DFT results

Compound & Case & Functional & Remark & Result \\
\hline
reaction Si2H6* → 2 SiH3* on Ni/Si-terminated NiSi(010) (axes b < a < c) & - & harmonic transition-state theory on rev-vdW-DF2 & this method missed its lab check on barriers & log10 γ at 300 °C, γ = reaction probability per gas-surface collision 0.0 \\
Si–N bond cleavage by aqueous OH⁻ in the silicon nitride cluster model Si(NH2)3-NH2 & 2 added explicit waters, c(etchant) = 1 mol/L, along the associative path & ωB97M-V/C-PCM//B3LYP-D4 & this method missed its lab check; in ωB97M-V/SMD it lies below a neighboring minimum, so is no barrier from that side & free energy of the hydrogen-transfer transition state TS2 with respect to the isolated reactants at 25 °C 40.8 kJ mol⁻¹ \\
the intermediate in the aqueous cleavage of the Si-C bond of SiF3-CH2CH2SiH3 (a cluster model of SiC or SiCO) by acid hydrolysis with H3O⁺ & 3 further explicit waters, etchant at 1 mol/L, associative path; at this point: adduct & B3LYP-D4/C-PCM & - & silicon–carbon separation along the bond to the leaving group 1.860 angstrom; new Si–O bond length 2.011 angstrom; angle θ between the newly formed bond and the bond to the leaving group (LG) 92 degrees \\
bare Co(0001) & surface Co atom (bonded to 9 Co, and to F of the adsorbate; level with the adsorbate-free surface's top heavy atom; one of 7 alike) beside the adsorbed product of the step WF6 → WF5* + F*, coverage 1.19 per nm² & PBEsol ΔSCF on r2SCAN+rVV10 geometries & its lab check passed, but had no case like this; its calibration, in a metal, may not carry over; the product may have lower forms; about the mean of a spin-split line & BE(Co 2p3/2) relative to the Fermi edge with single-line experimental calibration 778.15 eV \\
the reaction ZrCpCl3* → ZrCl3* + (Cp)* on Al-terminated D023-ZrAl3(110) & - & r2SCAN+rVV10//rev-vdW-DF2 & this method puts whole depositions too far uphill & reaction energy for separately adsorbed reactants and products 0.59 eV \\
gaseous BCpMe2 & name: (cyclopentadienyl)dimethylborane & ωB97M-V//ωB97X-D3(BJ) & - & C 2p AO contribution to the ionized MO (vertical ionization) 96 %; root-mean-square radius of the orbital emptied on vertical ionisation 1.7 angstrom \\
cluster of 2 tantalum atoms on the tungsten (110) surface with half a monolayer of oxygen ordered (2×1) in threefold hollow sites & lowest energy found, reactions with the surface allowed & PBEsol & the same calculation in r2SCAN+rVV10 missed its lab check; it reacts with the surface, and a lower structure may well be missing & average adatom–adatom binding energy per atom of the cluster, isolated-adatom reference (positive = attractive) 0.97 eV; energy per atom relative to the bulk metal 0.31 eV; average binding energy per atom of the supported cluster, free-atom reference (positive = bound) 8.62 eV \\
cerium-doped Hf0.5Zr0.5O2 in the polar Pca2_1 phase, Ce on 12.5% of cation sites & (111) thin film, in-plane biaxial strain 0%, one Hf14Zr14Ce4O64 quasirandom supercell, homogeneous ferroelectric switching along the polar/spacer layer-exchange path & r2SCAN+rVV10 & - & average volume per cation in the transition-state structure 34.50 Å3; calculated VBM–CBM gap (at the transition state) 2.49 eV \\
single Bi adatom at a close-packed step of Al(100) & - & RPBE & the same calculation in r2SCAN+rVV10 missed its lab check on barriers & terrace migration energy for hopping, upper terrace 0.539 eV; activation energy for adatom hopping along the foot of the step 0.329 eV; energy barrier for an adatom at the upper step edge to hop down to the lower terrace 0.737 eV; Ehrlich–Schwöbel barrier via hopping (saddle-point energy at the step minus that on the terrace) 0.182 eV; step-down diffusion barrier via atomic exchange, relative to the upper-edge site 0.961 eV; additional step-edge barrier for exchange descent, taken as descent saddle energy minus terrace saddle energy 0.406 eV \\
the aqueous cleavage of the Si-N bond of Si(NH2)F2-N(SiH3)2 (a cluster model of silicon nitride) by HF with H3PO4 & 3 further explicit waters, etchant at 1 mol/L, its parts already together, associative path & ωB97M-V/SMD//B3LYP-D4 & this method missed its lab check; another of the molecules may react from a side branch more easily; rough, as its top isn't a saddle; ωB97M-V's Si-N barriers are far below those from measured etch rates & Δ‡G at 25 °C (greatest increase from the reactants or any preceding local minimum) 27.4 kJ mol⁻¹; per-bond log10 TST rate (rate in s⁻¹) for 1 M preassociated etchant at T = 25 °C 8.0 \\
ZB GaAs & (Si_As–Ga_As) defect complex, charge -1, Cs symmetry, local vibrational mode: the highest of 3 & r2SCAN & the structure may be metastable in r2SCAN & mode kinetic energy fraction on the defect Si 0.79; fraction of the mode's kinetic energy on a Ga atom 2.38 Å from the defect's Si atom (larger fraction of 2 such atoms) 0.10; kinetic energy fraction of the mode localized on the smaller contributor of the 2 Ga neighbors at 2.38 Å from the defect Si 0.10; vibration angle of the defect's Si atom from a ⟨110⟩ direction 0 degrees \\
theta-Al2O3 & (H_i–Si_Al) defect complex, charge 0, C1 symmetry, atom: the defect's Si, with 1 H and 4 O as neighbours & r2SCAN & - & largest eigenvalue of the on-site force-constant matrix (all other atoms held fixed) 41.1 eV/Å²; middle eigenvalue of the on-site force-constant matrix with all other atoms held fixed 36.1 eV/Å²; lowest eigenvalue of the single-atom Hessian (all other atoms frozen) 32.4 eV/Å² \\